Calculated properties

Within HSE06 ΔSCF on r2SCAN+rVV10 geometries, a C atom (in C3H8N; bonded to 2 H, N and C) of the adsorbed product of the step Si-H* + Hf(NEtMe)4 → Si-NEtMe* + HfH(NEtMe)3 on (2×1)-reconstructed Si(100) surface with each dimer atom capped by one H (coverage 0.85 × 10¹⁴ cm⁻²) (remark: not checked against measurements; the product may have lower forms) is found to have a shift in C 1s core binding energy relative to carbon attached to 2 H, N and another C in Hf(NMeEt)4 gas of -0.71 eV.